Calculated properties

1. Cu1 Gd1 O2 (space group R-3m), transition: Néel: HSE06 fit to orders Curie-Weiss temperature by the fit to orders in HSE06 -16 K
2. Cr1 F5 Mn1 (space group C2/c), transition: Curie: HSE06 fit to orders Curie-Weiss temperature by the fit to orders in HSE06 8 K; vs expt.: Cr1 F5 Mn1 (phase not stated): Curie-Weiss temperature -16 K (magnetic susceptibility)
3. V4O7 (space group P-1), transition: Curie: HSE06 fit to orders Curie-Weiss temperature by the fit to orders in HSE06 34 K; vs expt.: Curie-Weiss temperature -20 K (fit above the metal-insulator transition)
4. Mg2FeO2(BO3) ludwigite, transition: Néel: HSE06 fit to orders Curie-Weiss temperature by the fit to orders in HSE06 -10 K